Calculated properties

Formula  System  Theory  Result
first intermediate in the aqueous cleavage of the Ge-O bond of Ge(GeH3)(OH)2-OGeH3 (a cluster model of germanium's native oxide) by H2O2 (keeping its O-O bond)  3 further explicit waters, etchant at 1 mol/L, associative path; at this point: adduct  B3LYP-D4/C-PCM  Ge–O_LG distance (LG: leaving group) 1.828 Å
first intermediate in the aqueous cleavage of the Ge-O bond of Ge(OH)F2-OSiH3 (a cluster model of SiGe's oxide) by water  3 further explicit waters, in pure water, associative path; at this point: adduct  B3LYP-D4/C-PCM  Ge–O_LG distance (LG: leaving group) 1.778 Å
the gas-phase protolysis GeCl(OH)3 + H2O → Ge(OH)4 + HCl  -  ωB97X-D3(BJ)  newly formed Ge–O bond distance in product 1 1.76 Å; Mayer bond index for the Ge-O bond formed in the first product 1.13; Hirshfeld stockholder charge on the first product's germanium atom 0.64 e; new H–Cl bond length in the second product 1.28 Å; Mayer bond order of the new H-Cl bond in the second product 0.99